{"formula": "Si4O5N2 on Si(001)", "case": "Si dangling bond (backed by three Si, a centre of the Pb family) with added S near the interface, 0.9 Å into the Si from interface 1", "xc": "DFT-r2SCAN", "remark": "one site in one model; one charge is only metastable; a lower structure may be missing; the passivant also bonds to other atoms; a nearby site is lower; a lower state of another sort isn't counted; includes a wider rearrangement of the stack; the same calculation in HSE06 missed its lab check", "defect level (+1/0) above EV of silicon [eV]": 1.26}
{"formula": "interstitial H near the interface of SiO2 on Si(001) under 1.5% biaxial compression", "case": "0.5 Å into the amorphous SiO2 from interface 1, bonded to 1 Si at charge +1, bonded to 1 Si at charge -1", "xc": "DFT-r2SCAN", "remark": "one site in one model; one charge is only metastable; a lower state of another sort isn't counted; the same calculation in HSE06 missed its lab check", "defect level (+1/-1) above EV of silicon [eV]": 1.07}
{"formula": "vacant O site near the interface of the HfO₂/SiO₂ stack on the (110) face of Si", "case": "0.6 Å into the amorphous SiO2 from interface 2, the first interface of SiO2 with HfO2, at a site bonded to 2 Hf + 1 Si", "xc": "TASK", "remark": "one site in one model; a metastable level in HSE06; not converged with the cell's size; the same calculation in HSE06 missed its lab check", "defect level (+1/0) above EV of silicon [eV]": 0.19}
{"formula": "an N vacancy near the interface of Si3N4 on Si(001)", "case": "4.3 Å into the amorphous Si3N4 from interface 2, at a site bonded to 3 Si", "xc": "DFT-r2SCAN", "remark": "one site in one model; one charge is only metastable; the same calculation in HSE06 missed its lab check", "defect level (0/-1) above EV of silicon [eV]": 1.19}
{"formula": "V_Si near the HfO₂/Si(001) interface", "case": "site coordinated to 4 Si in the Si layer, 4.6 Å below its upper (001) interface with HfO₂ (interface 1)", "xc": "DFT-HSE06", "remark": "one site in one model; one charge is only metastable; the defect moves or rebonds away from this site; not converged with the cell's size; this method missed its lab check", "defect level (-1/-2) above EV of silicon [eV]": 1.22, "depth of the (-1/-2) transition level below the Si conduction band edge [eV]": -0.09, "defect level (-1/-2) above EV of a-HfO₂ [eV]": 3.44, "(-1/-2) charge transition level below the CBM of amorphous HfO₂ [eV]": 2.11}